Computed values

We ran r2SCAN+rVV10 on ThSb (space group Fm-3m) and found that its formation energy is -1.09 eV/atom.

When As on Si's site next to B on Si's site in zinc-blende SiGe (space group F-43m) (an ordered alloy) is calculated with HSE (remark: As_Si–B_Si(0) can rearrange into a lower defect), the net spin moment (charge 0) is 0 μB.

When wolframite-type ScNbO4 (space group P2/c) is calculated with r²SCAN, the nearest neighbours (Nb–O) is 1.88 Å and the nearest neighbours (Sc–O) is 2.06 Å.

When a neutral P-site vacancy in CuPt-ordered GaAs$_{0.5}$P$_{0.5}$ (phosphorus-rich environment) is calculated with r²SCAN, the formation energy is 3.98 eV.

We ran r²SCAN on Mo-vacancy-assisted migration of Mo-site Pt in molybdenum and found that its migration barrier (in all three dimensions) is 1.51 eV, its top of the highest hop in which the guest moves is 0.95 eV, its activation energy of diffusion is 3.93 eV, its vacancy formation energy is 3.07 eV and its solute-vacancy binding energy (positive if they attract) is 0.65 eV.

When the (010) surface plane of Be$_2$ZnTe$_3$ (space group Cc) (ZnBeTe-terminated, with Te beneath) is calculated with r²SCAN, the surface energy is 0.38 J/m2.

We ran r2SCAN+rVV10 with HSE06 band edges on antisite S on the Ge sublattice in Ag$_2$GeTe$_2$S (space group Cmc2$_1$) (remark: further charges may be stable) and found that its unpaired electrons (charge -1) is 1 and its unpaired electrons (charge -2) is 0.00.

We ran r2SCAN+U on the (100) surface plane of Ta$_2$MnZn$_2$O$_8$ (space group C2/c) (Zn-terminated, with O beneath) and found that its calculated gap at face is 3.24 eV.

We ran r2SCAN+rVV10 on a self-trapped electron in C9H10N4S2 (space group P-1) and found that its trapping energy is 0.57 eV, its level below conduction band is 2.89 eV and its distortion energy is 2.32 eV.

When a neutral S-site vacancy in trivanadium tetrasulfide (space group P6$_3$/m) (Wyckoff position 6h (0.36, 0.31, 0.25), in the S-rich limit) is calculated with r²SCAN, the unrelaxed formation energy is 3.72 eV and the change of net moment is 1 μB.

When BiNiTi (space group Pmma) is calculated with r2SCAN+rVV10, the exfoliation energy is 30.5 meV/Å², the exfoliation energy is 61 meV/atom, the exfoliation energy from a better stacking is 31.6 meV/Å², the layer states at Fermi level is 0.62 per eV per atom and the layer work function is 4.08 eV.

We ran r2SCAN+rVV10 with HSE06 band edges on F on Se's site in W3Te2Se4 (space group P-6m2) (site 2g at 0 0 0.41) and found that its unpaired electrons (charge +1) is 0.00 and its unpaired electrons (charge 0) is 1.

We ran r²SCAN on the (10-110) surface of BaB2O4 (space group R-3c) (ending in O over BO) and found that its filled surface states above valence top is 0.84 eV and its tensile surface stress averaged over directions is 0.1 N/m.

We ran r²SCAN on the (001) surface plane of GaZnCo$_2$ (space group I4/mmm) (terminated by a half layer of Co, with ZnGa beneath) and found that its work function is 4.16 eV.

We ran r2SCAN+rVV10 on Bi$_2$In$_2$Pd$_3$ (space group R$\bar{3}$m) and found that its calculated layer band gap is 0.00 eV.

We ran HSE on the (001) surface plane of C$_{13}$H$_{14}$Cl$_2$N$_2$Pb (space group P2$_1$/m) (Cl-terminated, with 2 H beneath, from the bulk band edges) and found that its ionization energy is 6.26 eV.